DFT results

the reaction Al(acac)Cl* → AlCl* + acac* on Al-terminated RuAl(100) (acac: acetylacetonate) was studied in RPBE//rev-vdW-DF2, where its E_a from the adsorbed reactant equals 1.59 eV.

Off-center substitutional Cl at the Sc site in scandium monosilicide (ScSi) [Cmcm] was studied in RPBE + defect scattering theory (remark: not checked against measurements), where its orientationally averaged specific residual resistivity (dilute limit) equals 52.0 μΩ cm per at.%.

Within transition-state theory on optB88-vdW//r²SCAN+rVV10, the reaction HfCp(OMe)3 → HfC8H12O3* + H* + H* (in which further bonds part too; HfCp(OMe)3 = (cyclopentadienyl)trimethoxohafnium) on pristine W(110) (1.13 nm² cell, gas at 10 Pa) (remark: r2SCAN+rVV10 missed its lab check on sticking probabilities; with estimated vibrations) is found to have an Arrhenius activation energy of the reaction from the adsorbed state at 250 °C of 0.66 eV, a log10 of the surface reaction rate constant relative to the adsorbed state, k in s⁻¹, T = 250 °C of 5.6 and a log10 of the reaction probability per impingement at T = 250 °C of 0.0.

one H atom captured in an O vacancy in a-InGaZnO_x (In:Ga:Zn = 10:1:1) (mean over sites) was studied in HSE06 (relaxed in HSE06) + transition-state theory with r²SCAN prefactors (remark: a learned potential made the glass; not checked against measurements; in r2SCAN it would probably ionise first at some sites), where its log10 hopping rate [s⁻¹], metal-bound H to OH, lowest-E_a hop, charge state +1, 100 °C equals -0.7, its log10 hopping rate [s⁻¹], metal-bound H to OH, lowest-E_a hop, charge state +1, 250 °C equals 3.2 and its log10 hopping rate [s⁻¹], metal-bound H to OH, lowest-E_a hop, charge state +1, 400 °C equals 5.5.

wurtzite ZnO with Li on 25% of the cation sites and Sc on 25% of the cation sites (stress-free, one quasi-random Zn24Li12Sc12O48 cell) was studied in GGA-PBEsol (remark: the same calculation in r2SCAN+rVV10 missed its lab check), where its electronic dielectric constant in the basal plane equals 4.12 and its electronic dielectric constant along [0001] equals 4.24.

Within a collision-limit estimate on ωB97M-V//PBE0-D3(BJ) with Lindemann falloff, the gas-phase reaction Hf(N(CH3)2)3Cp → Hf(N(CH3)2)2(CH3N)Cp + CH3 (remark: not checked against measurements) is found to have an upper-limit log10 k (k in s⁻¹) at 300 °C with 100 Pa of N2 as bath gas of -11.7.

Within CCSD(T)//ωB97X-D3(BJ), the gas-phase dissociation Me-amd → CH3NC(CH3)NCH2 + H (parent molecule: the neutral radical of the N,N'-dimethylacetamidinato ligand) (remark: not checked against measurements) is found to have a bond dissociation energy at 0 K of 1.67 eV.

the gas-phase dissociation Mg(NH2)(NEtMe)⁻ → Mg(NH2) + NEtMe⁻ was studied in ωB97M-V//ωB97X-D3(BJ) (remark: not checked against measurements), where its dissociation energy at 0 K equals 2.57 eV.

Within rev-vdW-DF2, atomic N adsorbed on Rh(211) is found to have a d_min(N–Rh), adsorbate N to surface Rh of 1.88 Å.

Within r²SCAN-D4//ωB97X-D3(BJ), gaseous CuO2⁻ (triplet, anion of: copper dioxide) (remark: the singlet is spin-contaminated, so the true gap is probably about twice this) is found to have an electronic energy difference (singlet minus triplet) of 0.35 eV.

w-GaN:Y with Y at 33.3% of cation sites ((0001) film at +3% biaxial strain, one quasi-random Ga32Y16N48 cell, uniform polarization reversal through the layered hexagonal structure) was studied in r²SCAN (remark: the same calculation in r2SCAN+rVV10 missed its lab check; real films switch at far lower fields), where its theoretical intrinsic coercivity from the steepest slope of the polarization-reversal path, forward equals 21.6 MV/cm and its intrinsic E_c from the steepest slope of the path (backward) equals 21.7 MV/cm.

Within r²SCAN on r²SCAN+rVV10 geometries, an N atom (in C2H6N; bonded to 2 C, and to Ga of the surface) of the adsorbed product of the step Hf(NMe2)4 → Hf(NMe2)3* + NMe2* on bare GaAs(110) (coverage 0.74 per nm²) (remark: the product may have lower forms) is found to have a Bader atomic charge q(N) in the electronic ground state of -1.27 e, a Bader charge on core-ionised N, counting the hole's positive charge of -1.19 e and a gain in QTAIM electron population of the adsorbate due to the core hole (exaggerates the charge transfer) of 0.29.

The reaction HfCp(OMe)3 → Hf(C5H5)(OMe)2* + OMe* (with one of the surface's OH pulled off it and onto the Hf, so that the unit has no bond to the surface; HfCp(OMe)3 = (cyclopentadienyl)trimethoxohafnium) on model native oxide of Cu: Cu2O(100), bridging OH coverage 5.6 per nm² (1.43 nm² cell, gas at 10 Pa) was studied in transition-state theory on r²SCAN+rVV10 (remark: this method missed its lab check on sticking probabilities; with estimated vibrations), where its base-10 logarithm of the Arrhenius A factor for reaction from the adsorbed precursor state in s⁻¹ at 250 °C equals 13.4 and its log10 of the surface reaction rate constant relative to the adsorbed state, k in s⁻¹, T = 250 °C equals 8.2.

the reaction Sc(CH3)Cl2* + H* → ScCl2* + CH4* on the Al/Sc-terminated Al3Sc(111) surface was studied in r²SCAN+rVV10//rev-vdW-DF2 (remark: the same calculation in rev-vdW-DF2 missed its lab check; the saddle is only one stage's, and another may be higher; DFT didn't follow the whole path), where its barrier height from the separately adsorbed reactants equals 0.82 eV.

Within transition-state theory on r²SCAN+rVV10, the reaction [C4H10O3P]* + Ru(tmm)(CO)3 → [C4H10O3P]Ru(tmm)(CO)2* + CO (Ru(tmm)(CO)3 = tricarbonyl(trimethylenemethane)ruthenium) at a full inhibitor layer of butylphosphonic acid (bound by BuPO3H2 + OH* → PC4H10O3* + H2O; 3.3 per nm²), less one molecule per cell, on amorphous HfO2 film surface with an areal OH density of 6.7/nm² (1.19 nm² cell, gas at 10 Pa) (remark: not checked against measurements; one patch of a glass that a learned potential made; the separated products may be too high; with estimated vibrations) is found to have an E_a for desorption of the gaseous product (Arrhenius, 250 °C) of 0.10 eV, a log10(A_des / s⁻¹) for the gaseous product at 250 °C of 13.9 and a decadic logarithm of the rate constant for release of the gaseous product from the surface in s⁻¹ at 250 °C of 12.9.

Within PBE0-D3(BJ)//ωB97X-D3(BJ), the gas-phase ion-pair formation e⁻ + SbH2Et → SbHEt⁺ + H⁻ + e⁻ (remark: not checked against measurements) is found to have a thermochemical onset at 0 K of 9.85 eV.